Computed values

Crystal & System & Functional & Remark & Lower limit of log10 of the uptake rate on Ru(0001) over that on crystalline HfO2 (150 °C) & Lower limit of log10 of the uptake rate on Ru(0001) over that on crystalline HfO2 (250 °C) & Lower limit of log10 of the uptake rate on Ru(0001) over that on crystalline HfO2 (350 °C) & Upper limit of log10 of the uptake rate on Ru(0001) over that on crystalline HfO2 (150 °C) & Upper limit of log10 of the uptake rate on Ru(0001) over that on crystalline HfO2 (250 °C) & Upper limit of log10 of the uptake rate on Ru(0001) over that on crystalline HfO2 (350 °C) \\
\hline
bare Ru(0001) versus hydroxylated monoclinic HfO2(-111), with 2.3 terminal OH and 2.3 bridging OH per nm² & initial uptake of RuO4 with no inhibitor, precursor at 10 Pa & transition-state theory on r2SCAN+rVV10 (no better than guessing on published processes) & this method missed its lab check on sticking probabilities; first steps on ideal surfaces, not a film's selectivity; the limits are for a further step that takes 1 s or no time; this approach missed its lab check on selectivity; uptake on Ru(0001) may be too high; uptake on crystalline HfO2 may be too low & 0.0 & 0.0 & 2.1 & 6.2 & 8.4 & 9.9 \\